Calculated properties

compound; symmetry; method; result
platinum digermanide; Pnnm, no. 58; DFT (r2SCAN); "Pt phonon band center 110 cm⁻¹; Ge phonon band center 171 cm⁻¹"
Pt3CrO8; P63mc; DFT (r2SCAN); "phonon band center 410 cm⁻¹; Debye temperature from the mean phonon frequency 786 K; widest gap in the phonon density of states 59 cm⁻¹; zero-point energy 76.2 meV atom⁻¹; gravimetric heat capacity at constant volume (298 K) 0.278 J/(g K)"
CaMnSn; P4/nmm; DFT (r2SCAN); "phonon band center 140 cm⁻¹; Debye temperature from the mean phonon frequency 268 K; widest gap in the phonon density of states 0 cm⁻¹; zero-point energy 26.0 meV atom⁻¹; gravimetric heat capacity at constant volume (298 K) 0.336 J/(g K)"
Zr2FeNiSb2; I-42d, no. 122; DFT (r2SCAN); "Zr phonon band center 179 cm⁻¹; Fe phonon band center 233 cm⁻¹; Ni phonon band center 196 cm⁻¹; Sb phonon band center 155 cm⁻¹"
disodium dimolybdate; Cmce, no. 64; DFT (r2SCAN); "Na phonon band center 173 cm⁻¹; Mo phonon band center 282 cm⁻¹; O phonon band center 439 cm⁻¹"
trimagnesium diphosphide; Ia-3, no. 206; DFT (r2SCAN); "Mg phonon band center 238 cm⁻¹; P phonon band center 255 cm⁻¹"
FeMo2O8(O2); P-1, no. 2; r2SCAN+rVV10; "Fe phonon band center 241 cm⁻¹; Mo phonon band center 264 cm⁻¹; O phonon band center 425 cm⁻¹"
η-carbide W6Co6C; -; DFT (r2SCAN); "W phonon band center 133 cm⁻¹; Co phonon band center 228 cm⁻¹; C phonon band center 623 cm⁻¹"
Y2AlVO6; P2_1/c, no. 14; r2SCAN+U; "Y phonon band center 184 cm⁻¹; Al phonon band center 415 cm⁻¹; V phonon band center 320 cm⁻¹; O phonon band center 445 cm⁻¹"
Ba2LaO3; Immm, no. 71; DFT (r2SCAN); "phonon band center 181 cm⁻¹; Debye temperature from the mean phonon frequency 348 K; widest gap in the phonon density of states 0 cm⁻¹; zero-point energy 33.7 meV atom⁻¹; gravimetric heat capacity at constant volume (298 K) 0.301 J/(g K)"
Ba3Mn2O6; I4/mmm, no. 139; r2SCAN+U; "Ba phonon band center 110 cm⁻¹; Mn phonon band center 256 cm⁻¹; O phonon band center 313 cm⁻¹"
Cd(H2PO4)2·2H2O; P2_1/c, no. 14; r2SCAN+rVV10; "Cd phonon band center 121 cm⁻¹; H phonon band center 1638 cm⁻¹; P phonon band center 630 cm⁻¹; O phonon band center 486 cm⁻¹"
Fe3Co4Al; P4/mmm, no. 123; DFT (r2SCAN); "Fe phonon band center 239 cm⁻¹; Co phonon band center 230 cm⁻¹; Al phonon band center 323 cm⁻¹"
kesterite-type copper zinc silicon selenide; -; DFT (r2SCAN); "Cu phonon band center 118 cm⁻¹; Zn phonon band center 145 cm⁻¹; Si phonon band center 347 cm⁻¹; Se phonon band center 164 cm⁻¹"
Ca4Al6O13; I-43m; DFT (r2SCAN); "Ca phonon band center 218 cm⁻¹; Al phonon band center 491 cm⁻¹; O phonon band center 468 cm⁻¹"
DyBi2O4I; P4/mmm, no. 123; DFT (r2SCAN); "Dy phonon band center 125 cm⁻¹; Bi phonon band center 112 cm⁻¹; O phonon band center 384 cm⁻¹; I phonon band center 73 cm⁻¹"